Formula	Space group	Case	Functional	Work function [eV]
Pt₂RhSn₄(101̄1) surface	No. 166	7.2 Å thick	mBEEF	4.42
CaIn₂Ir₄Sn₄(001) surface	No. 121	14.5 Å thick	DFT-HSE06	4.76
AgAu₃Zn₄(112̄0) surface	No. 166	6.6 Å thick	optPBE-vdW	4.80
NiRhY₃(010) surface	No. 11	5.9 Å thick	r²SCAN+rVV10	2.76
AlCTa₂(112̄0) surface	No. 160	4.6 Å thick	DFT-HSE06	3.83
FeRuTi₆	-	film, in (100) orientation,, ~11 Å slab cut parallel to {110} of the tetragonal parent structure, with Mn occupying the outermost Fe sites	DFT-PBEsol	4.29
RhRu₅(101̄0) surface	No. 155	5.4 Å thick	r²SCAN+D3(BJ)	4.54
In₂LaRh(001) surface	No. 63	11.9 Å thick	HISS	4.01